Calculated properties

Q: What does transition-state theory on HSE06-D3(BJ) on r2SCAN+rVV10 geometries give for an isolated Br atom on free-standing pristine single-layer 1H-WSe2 (remark: not checked against measurements; bonds of the sheet break open; new bonds form within the sheet; the atom probably desorbs more easily than it passes; rough, by a factor of ten or more; no tunnelling)?
A: The log10 of the rate of crossing the barrier through the sheet in s⁻¹ (from where it lands, 25 °C) is -113.9 and the log10 of the rate of crossing the barrier through the sheet in s⁻¹ (from where it lands, 400 °C) is -44.1.

Task: estimate the transition-state theory on rev-vdW-DF2 on r2SCAN+rVV10 geometries result for one Br atom on free-standing monolayer 1H-MoS2 with O in place of one S of the upper face (remark: not checked against measurements; bonds of the sheet break open; new bonds form within the sheet; the atom probably desorbs more easily than it passes; rough, by a factor of ten or more; no tunnelling).
Answer: log10 of the rate of crossing the barrier through the sheet in s⁻¹ (from where it lands from above, 25 °C) -124.2 and log10 of the rate of crossing the barrier through the sheet in s⁻¹ (from where it lands from above, 400 °C) -48.9

Task: estimate the transition-state theory on r2SCAN+rVV10 result for one O atom on free-standing graphene with a four-atom hole (one C and its three neighbours) whose 6 rim atoms each carry one H (remark: not checked against measurements; only between two bound sites, not for getting free; rough, by a factor of ten or more; no tunnelling).
Answer: log10 of the rate of crossing the barrier through the sheet in s⁻¹ (from where it lands, 25 °C) -34.0, log10 of the prefactor for crossing the barrier through the sheet in s⁻¹ (from where it lands, 25 °C) 13.8, log10 of the rate of crossing the barrier through the sheet in s⁻¹ (from where it lands, 400 °C) -7.6 and log10 of the prefactor for crossing the barrier through the sheet in s⁻¹ (from where it lands, 400 °C) 13.6

Task: estimate the transition-state theory on RPBE-D3(0) on r2SCAN+rVV10 geometries result for one fluorine atom on free-standing monolayer hexagonal BN with a 21.8° tilt boundary made of pentagons and heptagons, with N–N bonds (relaxed defect asymmetric between its two sides, one designated the upper) (remark: not checked against measurements; bonds of the sheet break open; the atom probably desorbs more easily than it passes; rough, by a factor of ten or more; no tunnelling).
Answer: log10 of the rate of crossing the barrier through the sheet in s⁻¹ (from where it lands from above, 25 °C) -55.5 and log10 of the rate of crossing the barrier through the sheet in s⁻¹ (from where it lands from above, 400 °C) -17.6